DFT results

When the Si-C bond-breaking step in wet etching of low-k SiCOH (modeled by the Si(OH)F₂-CH₃ cluster) by aqueous OH⁻ (3 additional explicit water molecules, 1 M etchant, associative mechanism) is calculated with LC-ωPBE-D3(BJ)/SMD//B3LYP-D4 (remark: this method missed its lab check), the Gibbs energy barrier at 25 °C (largest rise from the reactants or any minimum reached first) is 157.2 kJ/mol and the log10 of the Eyring rate per bond in s⁻¹ (25 °C, 1 mol/L of etchant) is -14.8.